Computed values

Within r²SCAN-D4//ωB97X-D3(BJ), the gas-phase dissociative electron attachment e⁻ + InMe2(vinyl) → InMe(vinyl)⁻ + CH3 (remark: not checked against measurements) is found to have a thermochemical threshold E$_{th}$(0 K) of 1.11 eV. Within binary-encounter-Bethe (BEB) theory on Hartree-Fock orbitals with an ωB97M-V threshold, gaseous RuH2 (name: ruthenium dihydride) (remark: not checked against measurements; Hartree-Fock's electronic state may differ from DFT's) is found to have a peak total electron-impact ionisation cross-section of 7.13 Å² and an electron ionization (EI) cross-section peak energy of 67 eV. Within PBEsol ΔSCF on r²SCAN geometries, a vacancy of Ga next to a vacancy of N in wurtzite GaN [P63mc] (charge -2, atom: Ga with 4 N at 1.86 to 1.99 Å, 3.1 Å from the defect) (remark: such values missed their lab check, which had only other elements) is found to have a binding-energy shift of the Ga 2p photoemission peak from its position in the defect-free material of -1.08 eV. Within r²SCAN+rVV10, the reaction tBuCOOH → C5H10O2(CH3)* (in which the surface's Si-C bond parts, with what it took from the surface in brackets; tBuCOOH = pivalic acid) on methylated amorphous SiO2 (a model of SiOCH), with 2.8 Si-CH3 and 1.4 OH per nm² (1.45 nm² cell) (remark: not checked against measurements; one patch of a glass that a learned potential made; the slab may have a lower form) is found to have a reaction energy from the separated reactants to the adsorbed products of -0.87 eV. Within scalar-relativistic PBE0, a free pair of neutral technetium and osmium atoms (lowest electronic state found, relative to the separated-atom limit) (remark: not checked against measurements) is found to have a pair potential V(r) at r = 0.8 Å of 655.7 eV, a pair potential V(r) at r = 0.9 Å of 385.0 eV and a pair potential V(r) at r = 1 Å of 228.4 eV. Within r²SCAN+rVV10, interstitial Al in alpha-SnO [P4/nmm] is found to have a Bader charge of the Al atom in charge state +1 of 2.49 e. wurtzite AlN with Mg on 8.33% of the cation sites and Ti on 8.33% of the cation sites (stress-free, one quasi-random Al40Mg4Ti4N48 cell) was studied in r2SCAN (remark: not checked against measurements), where its a-axis length equals 3.151 Å and its c equals 4.987 Å. Within r²SCAN-D4//ωB97X-D3(BJ), the gas-phase dissociative ionization e⁻ + MnCp(NH2) → Mn(NH2) + Cp⁺ + 2 e⁻ (remark: not checked against measurements; a ground state's spin is unsure) is found to have a thermochemical threshold E$_{th}$(0 K) of 11.42 eV. a-Ta$_{45}$Al$_{30}$C$_{25}$ (generated by melt quenching) was studied in PBEsol (remark: some light atoms bonded to each other; a learned potential made the glass), where its ρ equals 10.8 g cm⁻³. Within RPBE//r²SCAN+rVV10, the etch step (*Ge)2GeBr2 → the surface without it + GeBr2(g) (GeBr2 leaving; once the site has reacted with 1 Br2) on bromine-passivated Ge(100)-2×1 surface with one bromine atom on each dimer atom (simulation cell of 1.28 nm²) (remark: r2SCAN+rVV10 missed its lab check on desorption; includes the strain of a crowded layer) is found to have a ΔE$_r$ (final state: separated products) of -1.83 eV. the unimolecular decomposition ZnH(SiH$_3$)⁻ → H + Zn(SiH$_3$)⁻ in vacuum was studied in ωB97M-V//ωB97X-D3(BJ) (remark: not checked against measurements), where its dissociation energy (T = 0 K) equals 1.99 eV. Within LAK on r²SCAN geometries, an H atom (neighbours Zn at 1.67 Å (which has 3 O), In at 1.84 Å (4 O); nearest O at 2.73 and 2.84 Å) at interstitial H (charge -1; as H on metal; nearest metals Zn at 1.7 Å, In at 1.8 Å, In at 3.1 Å, Zn at 3.1 Å and In at 3.3 Å) in amorphous InZnO_x (In/Zn = 1/1) (remark: such values missed their lab check, which had only other elements; a learned potential made the glass; usually not the lowest form at this charge; includes a lasting rearrangement of the glass) is found to have a ²H quadrupolar coupling constant (C_Q) of 0.085 MHz and an EFG asymmetry parameter η of 0.14. Within ωB97M(2) with measured sublimation enthalpies, the reaction Ru(tmm)(CO)3(g) + CH3OH(g) → Ru(s) + CH3C(CH2)CH3(g) + HCHO(g) + 3 CO(g) (tmm: trimethylenemethane) (remark: the same calculation in ωB97M-V missed its lab check) is found to have a ΔH$_{rxn}$(298 K) of 1.78 eV. Within LAK on r²SCAN geometries, an O atom (bonded to 1 In, 2 Ga and 1 Zn; 3.94 Å from the defect) at interstitial H (charge -1; as a hydroxyl; nearest metals Zn at 2.5 Å, Zn at 2.5 Å, Zn at 2.5 Å, Ga at 3.2 Å and Ga at 3.2 Å) in amorphous oxide with a metal composition of In:Ga:Zn = 1:2:1 (remark: such values missed their lab check; a learned potential made the glass; metals trap two of the electrons, and in HSE06 such forms are almost never as stable as charge +1; includes a lasting rearrangement of the glass) is found to have a ¹⁷O quadrupole coupling constant (C_Q) of 2.45 MHz. Within one-shot HSE06 on r²SCAN+rVV10 orbitals and geometries, a freestanding (110)-oriented Hf$_{0.5}$Zr$_{0.5}$O$_2$ thin film 8 cation layers thick, cut from the ferroelectric orthorhombic Pca2_1 phase (polar along c, Hf and Zr ordered in alternate layers, after adsorption of 3 HCl on each face of the 37 Å² cell) (remark: this method missed its lab check; sensitive to the arrangement of H; the k-mesh can miss a band edge) is found to have an ionization energy from the bulk VBM averaged over both surfaces of 9.43 eV. The reaction Br* + H* → HBr(g) (recombinative desorption) at two top atoms that surface each other across a trough (Si-Br and Si-H) on otherwise H-covered Si(110) (1.25 nm² cell) was studied in RPBE//r²SCAN+rVV10 (remark: r2SCAN+rVV10 missed its lab check on barriers; no saddle was found), where its ΔE‡ equals 2.62 eV. S substituting for Al at the coincidence interface of Al-terminated θ-CuAl2(001) with two sheets of graphene (substituting on the most compressed Al site, one solute atom per 1.08 nm², matched at 3:20 surface cells, rotated by 15°, graphene strained by 3.5% and -0.4%) was studied in r²SCAN+rVV10 (remark: not checked against measurements; an idealized interface, with no sites tried inside the graphene), where its E$_{seg}$ vs. substitutional solute in bulk CuAl$_2$ (E$_{seg}$ < 0: segregation favored) equals 0.51 eV. Within optB88-vdW//rev-vdW-DF2, the reaction HCl* → Cl* + H* on Al-terminated RuAl(100) (remark: not checked against measurements) is found to have a ΔE of reaction with adsorbates at infinite separation of -1.97 eV. a freestanding (001)-oriented Hf$_{0.5}$Zr$_{0.5}$O$_2$ thin film 6 cation layers thick, cut from the ferroelectric orthorhombic Pca2_1 phase (polar axis c, Hf and Zr in alternate planes, 1×2 cell, with 2 × (OH⁻ added on the positive face and H⁺ added on the negative face), doped with 1 Ti for Hf per 53 Å² cell, dopants in the middle layers) was studied in one-shot HSE06 on r²SCAN+rVV10 orbitals and geometries (remark: not checked against measurements; sensitive to the arrangement of H; the k-mesh can miss a band edge), where its ionization potential of the positively poled surface equals 7.64 eV, its ionisation energy at the polarisation's negative face equals 6.55 eV, its E$_{vac}$ − E$_{CBM}$ at the positive polar face equals 2.40 eV, its electron affinity of the negative polar surface equals 1.31 eV and its theoretical energy gap (counting any surface states) equals 5.24 eV. Within r2SCAN, cubic strontium titanate (SrTiO$_3$) [Pm$\bar{3}$m] (cubic perovskite structure, in tension along [110], other stresses relaxed) (remark: in r2SCAN the structure is unstable, or nearly so, even before it's strained; run without spin, though a magnetic state lies lower at the highest stress) is found to have a Cauchy stress at 15% tensile strain of 34.8 GPa, a Cauchy stress at 17.5% tensile strain of 38.8 GPa, a Cauchy stress at 20% tensile strain of 42.4 GPa, a Cauchy stress at 22.5% tensile strain of 45.6 GPa, a Cauchy stress at 25% tensile strain of 48.4 GPa and a Cauchy stress at 27.5% tensile strain of 50.8 GPa. Within ωB97M-V//ωB97X-D3(BJ), the gas-phase dissociative ionization e⁻ + SnMe2(NH2) → SnMe2⁺ + NH2 + 2 e⁻ (remark: not checked against measurements) is found to have a thermochemical threshold E$_{th}$(0 K) of 9.76 eV. Within HSE06 on r²SCAN+rVV10 geometries, an (110)-oriented 180° domain boundary in polar orthorhombic HfO$_2$, space group Pca2_1 (with the tetragonal pattern reversed and the polar layers in register) (remark: not checked against measurements) is found to have a domain wall formation energy (DWE) of 205.8 mJ/m². Within PBEsol on r²SCAN+rVV10 geometries, a free-standing (101) slab of tetragonal (P42/nmc) HfO$_2$ with 6 cation layers (indexed on a 3.6 × 3.6 × 5.2 Å cell, bare, doped with 1 Al for Hf and 1 F for O per 45 Å² cell, dopants in the outermost cation layer) (remark: not checked against measurements; the doped film is only metastable) is found to have a solution energy (taking up corundum and HF and giving off monoclinic HfO2 and H2O) of -0.827 eV per Al and a dopant-induced shift in the vacuum-level step ΔE$_{vac}$ (dopant side minus far side) of 0.10 eV. Ta((CH3)3CN)(NH) adsorbed on N-terminated ε-TaN(10-11) was studied in RPBE//rev-vdW-DF2 (remark: the same calculation in rev-vdW-DF2 missed its lab check), where its ΔE$_{form}$ (ref. Ta(s), CH$_4$(g), NH$_3$(g), H$_2$(g)) equals 2.18 eV. an adlayer of atomic Si on Si-terminated C49-TiSi2(021) (axes a < c < b) (in-plane cell area 1.36 nm²) was studied in r²SCAN+rVV10//rev-vdW-DF2 (remark: not checked against measurements; at best metastable in rev-vdW-DF2), where its average formation energy per adsorbate with respect to SiH$_4$ and H$_2$ gases, 14.7 adsorbates/nm² equals -0.11 eV and its average formation energy per adsorbate with respect to SiH$_4$ and H$_2$ gases, 18.4 adsorbates/nm² equals 0.10 eV. tin-doped HfO$_2$, monoclinic P21/c polymorph, 6.25% cation-site doping (film constrained in plane to the (001) net of the polar phase, biaxially strained by -2%, own lowest-energy orientation, alloy modeled by one Hf$_{30}$Sn$_2$O$_{64}$ SQS) was studied in r²SCAN+rVV10, where its mean Bader charge on Sn atoms equals 2.62 e, its mean Bader charge on Hf atoms equals 2.72 e and its mean Bader charge on O atoms equals -1.35 e. Within PBE0-D3(BJ)//ωB97X-D3(BJ), the complex formed between Si(OCH$_3$)$_3$(CH$_2$CH$_2$CH$_3$) and SiH(OSiH$_3$)$_3$ in the gas phase before they react to yield SiH(OCH$_3$)$_2$(CH$_2$CH$_2$CH$_3$) and Si(OCH$_3$)(OSiH$_3$)$_3$ (singlet; second reactant: a molecular model of a hydride; surface modeled: silica) (remark: not checked against measurements) is found to have a H − H(separated reactants) at 298 K of -31.9 kJ mol⁻¹. A surface O atom (bonded to 4 Mg, and to Zr of the adsorbate; 0.5 Å above the adsorbate-free surface's top heavy atom) beside intact adsorbed ZrCl4 on clean (100)-oriented MgO surface (areal coverage of 0.71 per square nanometer) was studied in r²SCAN ΔSCF on r²SCAN+rVV10 geometries (remark: its lab check passed, but had no case like this; a bond of the surface opens), where its O 1s core-electron binding energy (CEBE) from the adsorbate-free substrate's vacuum level on a scale anchored to one measured line equals 535.73 eV, its O 1s relative binding energy (substrate line set to zero) equals 1.85 eV, its O 1s CLS in the initial-state approximation, relative to the substrate peak equals 2.48 eV and its O 1s core-level shift from the substrate line (final-state part only) equals -0.63 eV. Within LDA, CuInP$_2$S$_6$-type monolayer CuInP$_2$S$_6$ (unpolarized state clamped to the polar lattice, -2% equibiaxial strain) (remark: not checked against measurements) is found to have a ΔE relative to the polar state of 151.96 meV per 10-atom cell. Within r²SCAN-D4//PBE0-D3(BJ), gaseous RhF3 is found to have an energy of the broken-symmetry singlet relative to the triplet of 35.4 kJ mol⁻¹. Within binary-encounter-Bethe (BEB) theory on Hartree-Fock orbitals with an ωB97M-V threshold, gaseous TaCl5(NMe3) (name: pentachloro(trimethylamine)tantalum) (remark: not checked against measurements; Hartree-Fock's electronic state may differ from DFT's) is found to have a 100 eV total electron ionisation (EI) cross-section of 27.6 Å², a 200 eV total electron ionisation (EI) cross-section of 21.8 Å², a 500 eV total electron ionisation (EI) cross-section of 12.7 Å² and a 1000 eV total electron ionisation (EI) cross-section of 7.69 Å². Within DD-PBE0 on HSE06 geometries, a Ti-for-Si substitution in sinoite (disilicon dinitride oxide) (charge -1, spin 1/2, about C1 symmetry, nucleus: Si with 1 O at 1.64 Å and 3 N at 1.67 to 1.74 Å, 3.09 Å from the atom with the most spin) is found to have a spin density integrated over the atom's Voronoi cell of 0.008 electrons.